Compound; Symmetry; Functional; Volume [Å³/atom]
BaBi2In2Sn; Pmc2_1, #26; r2SCAN+rVV10; 33.5